First-principles data

Compound & Symmetry & Theory & γ$_{surf}$ [J m-2] \\
\hline
(10-10) Zr$_5$Sn$_3$B surface & P6$_3$/mcm, hexagonal & r2SCAN+rVV10 & 1.63 \\